Calculated properties

Calculations on a near-interface Ge dangling bond with three Ge back-bonds at GeO$_{2}$/Ge(001) (1.5 Å into the Ge from interface 2, total charge 0, reaction: Ge-H + H2O → Ge-OH + H2) with HSE06 + transition-state theory with a kT/h prefactor (remark: one path at one site in one model; not checked against measurements) yield a lg(k$_{f}$/s⁻¹), ZPE-corrected, at 125 °C of -9.3 and a lg(k$_{f}$/s⁻¹), ZPE-corrected, at 400 °C of 0.0.

With r2SCAN + transition-state theory with a kT/h prefactor, we obtain for a regular Si-O bond near the interface of monoclinic HfO$_{2}$(001) on amorphous SiO$_{2}$ (0.6 Å into the amorphous SiO2 from interface 2, total charge 0, reaction: Si-O + H2 → Si-H + H-O) (remark: one path at one site in one model; the bonds that change differ from those named; not checked against measurements) a lg(k$_{f}$/s⁻¹), ZPE-corrected, at 125 °C of -27.1, a lg(k$_{f}$/s⁻¹), ZPE-corrected, at 400 °C of -10.5, a log10 of the ZPE-corrected reverse rate constant in s⁻¹ at 125 °C of 3.2 and a log10 of the ZPE-corrected reverse rate constant in s⁻¹ at 400 °C of 7.4.